First-principles data

Crystal  Case  Theory  Remark  Impurity-induced excess boundary resistance (resistance × area) [fΩ m²]  Resistance–area product (RA) [fΩ m²]  Mean electron reflectance [%]  Specific Landauer conductance (per unit area) [×10¹⁵ S/m²]
Cl at the Σ3 (110) twist grain boundary in bcc Mo  substituting for Mo, 1.19 solute atoms per nm²  LAK + Landauer transport  the same calculation in r2SCAN missed its lab check on pure metals' clean boundaries; may not be converged  0.246  1.04  53.6  0.5163
Mn at the Σ7 [0001] symmetric tilt grain boundary with (21-30) boundary plane in hcp Ru  substitutional at Ru site, 3.28 solute atoms/nm²  LDA + Landauer transport  the same calculation in r2SCAN missed its lab check on pure metals' clean boundaries; what a magnetic solute adds depends strongly on the functional; may not be converged  0.141  0.715  51.1  0.7156
P at the Σ11 (113) symmetric tilt boundary about [1-10] in fcc Cu  substitutional at Cu site, 3.14 solute atoms/nm²  PBEsol + Landauer transport  the same calculation in r2SCAN missed its lab check on pure metals' clean boundaries; may not be converged  0.255  0.320  26.7  0.8329